Simulation summary

[optB88-vdW//rev-vdW-DF2] Si-terminated MnP-type RhSi(011) (axes b < a < c) precovered with 20.2 Rh per nm² with adsorbed atomic Cl, supercell area of 1.58 nm² (remark: the same calculation in rev-vdW-DF2 missed its lab check on clean surfaces): binding energy to the surface (negative if bound) = -3.77 eV, ΔΔE_ads vs. clean surface (positive = weaker binding) = -0.14 eV
[rev-vdW-DF2//r2SCAN+rVV10] RuCp2 adsorbed on Si(111), with one OH on each top Si atom, undissociated, 0.87 molecules/nm² (remark: not checked against measurements; an idealized termination): ΔE_ads (negative means binding) = -0.54 eV
[optB88-vdW//rev-vdW-DF2] H2 adsorbate on the Si termination of TiSi2(111) (C54 structure) with an existing chlorine adlayer of 10.3 atoms nm⁻², supercell area of 1.36 nm² (remark: the same calculation in rev-vdW-DF2 missed its lab check on clean surfaces; the surface itself rearranges; the layer rearranges into a lower form than its reference; an adsorbed state may be short-lived; the layer has a lower arrangement that the search missed; may include a further rebuilding of the surface): binding energy to the surface (negative if bound) = -0.11 eV, ΔΔE_ads vs. clean surface (positive = weaker binding) = -0.05 eV
[optB88-vdW//rev-vdW-DF2] CH3 adsorbed on Ru/Si-terminated CsCl-type RuSi(110) precovered with 2.1 tmm per nm², 0.97 nm² cell, tmm: trimethylenemethane (remark: the same calculation in rev-vdW-DF2 missed its lab check on clean surfaces): binding energy to the surface (negative if bound) = -1.89 eV, ΔΔE_ads vs. clean surface (positive = weaker binding) = -0.09 eV
[optB88-vdW//rev-vdW-DF2] H2O on PF3/Mo(110) at a precoverage of 3.6 PF3/nm², supercell area of 1.12 nm² (remark: the same calculation in rev-vdW-DF2 missed its lab check on clean surfaces): binding energy to the surface (negative if bound) = -1.06 eV, ΔΔE_ads vs. clean surface (positive = weaker binding) = -0.37 eV
[rev-vdW-DF2//r2SCAN+rVV10] GaMe3 adsorbed on fluorinated α-Al2O3(0001), with 5.1 terminal F and 5.1 bridging F per nm², undissociated, 0.73 molecules/nm² (remark: not checked against measurements; partly dissociated, with a bond stretched by over 18%; at best metastable, as a reacted form is lower in r2SCAN+rVV10; a bond of the surface opens): ΔE_ads (negative means binding) = -0.83 eV
[r2SCAN+rVV10] SiMe3Cl adsorbed on Pt(111), with a quarter layer of O in fcc hollows (2×2), coverage 0.94 per nm², intact (remark: not checked against measurements; at best metastable, as a reacted form is lower in r2SCAN+rVV10): ΔE_ads (negative means binding) = -0.77 eV
[r2SCAN+rVV10//rev-vdW-DF2] Zn(C2H5)2 on C2H5/Ir(111) at a precoverage of 4.8 C2H5/nm², supercell area of 1.03 nm² (remark: the same calculation in rev-vdW-DF2 missed its lab check on clean surfaces; it may split as it lands): binding energy to the surface (negative if bound) = -0.95 eV
[rev-vdW-DF2//r2SCAN+rVV10] NH2 on a GaN(10-10) slab terminated by one OH per top Ga atom and one H per top N atom, undissociated, 1.01 molecules/nm² (remark: not checked against measurements): ΔE_ads (negative means binding) = -0.42 eV
[rev-vdW-DF2] Ru(EtCp)2 adsorbed on Ru(10-15) precovered with 1.2 (EtCp) per nm², supercell area of 1.69 nm² (remark: this method missed its lab check on clean surfaces; an adsorbate's ring lies on the surface, and has nearly left its metal; an adsorbed state may be short-lived): binding energy to the surface (negative if bound) = -2.57 eV, ΔΔE_ads vs. clean surface (positive = weaker binding) = 0.50 eV
[rev-vdW-DF2] adsorbed RhCl(PF3)2 on Rh(111) with preadsorbed Al at 11.4 atoms/nm², supercell area of 1.57 nm² (remark: this method missed its lab check on clean surfaces; the surface itself rearranges; the layer rearranges into a lower form than its reference; an adsorbed state may be short-lived; it may split as it lands; the search may have missed a lower arrangement of the layer): binding energy to the surface (negative if bound) = -4.50 eV
[rev-vdW-DF2] hexafluorobutadiene adsorbed on bare Al(111), coverage 0.91 per nm², intact (remark: the same calculation in r2SCAN+rVV10 missed its lab check; at best metastable, as a reacted form is lower in r2SCAN+rVV10): ΔE_ads (negative means binding) = -1.15 eV
[r2SCAN+rVV10] HfCp(NMe2)3 adsorbed on hydroxylated wurtzite ZnO(0001), with 5.6 bridging OH per nm², undissociated, 0.92 molecules/nm² (remark: not checked against measurements; partly dissociated, with a bond stretched by over 18%; the slab has an unscreened polarization field; a bond of the surface opens): ΔE_ads (negative means binding) = -2.43 eV
[rev-vdW-DF2] cyclo[C(CHCH3)CHCHCHCH] on the mixed Ni/Si-terminated (010) surface of NiSi (b < a < c setting) (remark: this method missed its lab check): binding energy to the surface (negative if bound) = -3.13 eV, ΔEf [CH4(g)/H2(g) reference] = 5.15 eV
[optB88-vdW//rev-vdW-DF2] CH3CN on Al/Co-terminated CoAl(110) at an initial Al adatom coverage of 14.3 × 10¹⁴ cm⁻², supercell area of 0.91 nm² (remark: the same calculation in rev-vdW-DF2 missed its lab check on clean surfaces): binding energy to the surface (negative if bound) = -1.44 eV, ΔΔE_ads vs. clean surface (positive = weaker binding) = 0.62 eV
[r2SCAN+rVV10] NH2 on AlN(10-10) capped by one F per surface Al and one H per surface N, undissociated, 1.08 molecules/nm² (remark: not checked against measurements): ΔE_ads (negative means binding) = -0.58 eV
[r2SCAN+rVV10//rev-vdW-DF2] MoO2Br2 on Si-terminated Mo3Si(110) with 14.8 H atoms per nm² preadsorbed, supercell area of 1.35 nm² (remark: the same calculation in rev-vdW-DF2 missed its lab check on clean surfaces; the layer rearranges into a higher form than its reference, and a lower one may exist): binding energy to the surface (negative if bound) = -3.69 eV
[r2SCAN+rVV10] BF3-adsorbed hydroxylated bixbyite In2O3 (111) surface, 3.4 bridging OH groups/nm², undissociated, 0.56 molecules/nm² (remark: not checked against measurements): ΔE_ads (negative means binding) = -2.23 eV
[r2SCAN+rVV10//rev-vdW-DF2] AlBr adsorbed on Al-terminated D023-ZrAl3(110) (remark: the same calculation in rev-vdW-DF2 missed its lab check; some starts fell apart, so it may be short-lived): binding energy to the surface (negative if bound) = -2.38 eV, formation energy referenced to solid Al and gas-phase HBr and H2 = -1.63 eV
[ωB97M-V//r2SCAN+rVV10] pyridine adsorbed on a free monolayer of MoSe2, undissociated, 0.66 molecules/nm² (remark: not checked against measurements): ΔE_ads (negative means binding) = -0.57 eV
[HSE06-D3//r2SCAN+rVV10] GaMe3 adsorbed on fluorinated bixbyite Y2O3(111), with 9.3 F per nm², undissociated, 0.52 molecules/nm² (remark: not checked against measurements; one of several forms of this termination): ΔE_ads (negative means binding) = -1.58 eV
[RPBE//rev-vdW-DF2] CH3C(CH2)CH3 adsorbed on Al-terminated θ-CuAl2(001) precovered with 2.7 (Cp) per nm², supercell area of 1.83 nm² (remark: the same calculation in rev-vdW-DF2 missed its lab check on clean surfaces): binding energy to the surface (negative if bound) = 0.33 eV
[r2SCAN+rVV10//rev-vdW-DF2] WO2Cl2 adsorbed on the silicon-terminated (112) face of tetragonal WSi2 already covered with 8.0 chlorine atoms per square nanometer, supercell area of 1.24 nm² (remark: the same calculation in rev-vdW-DF2 missed its lab check on clean surfaces; the surface itself rearranges; the layer rearranges into a higher form than its reference, and a lower one may exist; an adsorbed state may be short-lived; the layer has a lower arrangement that the search missed; may include a further rebuilding of the surface): binding energy to the surface (negative if bound) = -1.16 eV
[RPBE-D3//r2SCAN+rVV10] HNMe2 adsorbed on hydroxylated tetragonal SrTiO3(001), SrO-ended, with 3.3 OH that bridge two Sr and 3.3 lattice OH per nm², undissociated, 0.83 molecules/nm² (remark: not checked against measurements; the real surface's reconstruction is left out; the surface is metastable, as it has a lower form): ΔE_ads (negative means binding) = -0.81 eV
[rev-vdW-DF2//r2SCAN+rVV10] acetylacetone (enol) adsorbed on fluorinated hexagonal La2O3(0001), with 15.0 F per nm², undissociated, 0.83 molecules/nm² (remark: not checked against measurements; one of several forms of this termination; the surface is metastable, as it has a lower form): ΔE_ads (negative means binding) = -1.02 eV
[r2SCAN+rVV10] SiH2Cl2 adsorbed on diamond(111), with one H on each top C atom, coverage 1.14 per nm², intact (remark: not checked against measurements): ΔE_ads (negative means binding) = -0.29 eV
[RPBE//rev-vdW-DF2] HMe-amd on Al/Ru-terminated RuAl(110), HMe-amd: N,N'-dimethylacetamidine (remark: the same calculation in rev-vdW-DF2 missed its lab check): binding energy to the surface (negative if bound) = -0.43 eV, ΔE_form with CH4, NH3 and H2 gases as the energy reference = 4.89 eV
[RPBE-D3//r2SCAN+rVV10] Zr(NMe2)4 adsorbed on bare monoclinic HfO2(001), undissociated, 0.95 molecules/nm² (remark: not checked against measurements; partly dissociated, with a bond stretched by over 18%; the clean slab may have lower forms): ΔE_ads (negative means binding) = -4.32 eV
[ωB97M-V//r2SCAN+rVV10] Zr(NEtMe)4 adsorbed on bare β-Si3N4(0001), coverage 0.67 per nm², intact (remark: not checked against measurements; partly dissociated, with a bond stretched by over 18%; the surface is metastable, as it has a lower form): ΔE_ads (negative means binding) = -8.95 eV
[optB88-vdW//rev-vdW-DF2] Nb(CH3)3Cl2 on Si-terminated NbSi2(10-12) with 7.8 Cl atoms per nm² preadsorbed, supercell area of 1.53 nm² (remark: the same calculation in rev-vdW-DF2 missed its lab check on clean surfaces; the surface itself rearranges; an adsorbed state may be short-lived; the layer has a lower arrangement that the search missed): binding energy to the surface (negative if bound) = -0.66 eV
[r2SCAN+rVV10] SiMe3(NHSiMe3) adsorbed on bare GaAs(110), undissociated, 0.74 molecules/nm² (remark: this method missed its lab check): ΔE_ads (negative means binding) = -0.88 eV
[r2SCAN+rVV10] RuCp2 adsorbed on bare Re(0001), undissociated, 0.95 molecules/nm² (remark: this method missed its lab check; partly dissociated, with a bond stretched by over 18%; at best metastable, as a reacted form is lower in r2SCAN+rVV10): ΔE_ads (negative means binding) = -2.64 eV